Simulation summary

tetragonal PbCl4 (I-42m, no. 121) by r2SCAN+D3(BJ) → computed lowest direct band-gap energy E_dir 2.075 eV